Calculated properties

Ba4Dy2Cu6NiO15 [Cmmm] / r2SCAN / modulus of rigidity: 56 GPa / Young's modulus of elasticity: 146 GPa
Be₂PN₃ [Cmc2₁] / HSE06 / electron Fermi-surface complexity factor calculated with the HSE06 hybrid functional: 1 / me* (HSE06, lightest direction): 0.40 m_e / effective mass m* of electrons along the axis of largest mass from the HSE06 hybrid functional: 0.79 m_e / smallest HSE06 direct gap between the first and second conduction bands near the band edge: 0.27 eV / assured Fermi surface complexity factor for electrons from HSE06: 1 / assured DOS mass md* for electrons from HSE06: 0.56 m_e
NiMoP [P6̄2m] / r2SCAN / ΔEf: -0.58 eV per atom
Ti₅Al₂Mg₂O₁₅ [C2/m] / r2SCAN / modulus of rigidity: 80 GPa / Young's modulus of elasticity: 210 GPa
Ga₂Mn [P4/mmm] / PBEsol / maximum magnetic moment on an individual atom: 2.14 Bohr magnetons / Js: 0.00 T / abs((N_↑ − N_↓)/(N_↑ + N_↓)) at EF: 0.00 % / energy of the lowest non-ferromagnetic order relative to the ferromagnetic state: -21 meV per magnetic atom
GeNb₂O₆ [C2/c] / an optimally tuned hybrid (PBE-based, with a spin-orbit correction) / offset of the lowest direct gap above the band gap, calculated with the optimally tuned hybrid: 0.07 eV
CoBa₂Ge₂O₇ [P4̄2₁m], (110) face / r2SCAN / surface formation energy: 0.96 J m-2
Sn₂Pd₂Mg [Pmmn], (100) face / r2SCAN / surface formation energy: 0.95 J m-2